compound, symmetry, system, method, remark, result
monoclinic HfO2, P21/c, "Cd on Hf's site, charge -1, spin 1/2, about C1 symmetry, nucleus: O with 2 Hf at 2.08 to 2.13 Å, 1 O at 2.39 Å and 1 Cd at 2.46 Å, with the most spin", PBEsol on HSE06 geometries, this charge is never the stable one, isotropic ¹⁷O hyperfine coupling a -22.7 MHz; axial ¹⁷O hyperfine coupling b (A∥ = a + 2b) -80.0 MHz; quadrupole coupling eQVzz/h of ¹⁷O -9.10 MHz; net spin on the atom (in its Voronoi cell) 0.524 electrons
alpha-aluminium oxide, -, "Si–Zn complex (Si_Al–Zn_Al), charge -1, spin 1/2, about C1 symmetry, nucleus: O with 1 Si at 1.74 Å and 3 Al at 1.88 to 2.09 Å, 1.74 Å from the atom with the most spin", PBEsol on HSE06 geometries, this charge is never the stable one, isotropic ¹⁷O hyperfine coupling a -108 MHz; axial ¹⁷O hyperfine coupling b (A∥ = a + 2b) -6.90 MHz; net spin on the atom (in its Voronoi cell) 0.052 electrons
monoclinic zirconium oxide, P21/c, "C–Sc complex (C_O–Sc_Zr), charge +1, spin 1, on the O site with 3 Zr at a mean 2.09 Å, about C1 symmetry, nucleus: O with 1 C at 1.31 Å, 1 Sc at 2.18 Å and 2 Zr at 2.22 to 2.86 Å, 1.31 Å from the atom with the most spin", r2SCAN on HSE06 geometries, in a test radical the isotropic part was over 25% off the all-electron value, isotropic ¹⁷O hyperfine coupling a -22.9 MHz; axial ¹⁷O hyperfine coupling b (A∥ = a + 2b) 10.9 MHz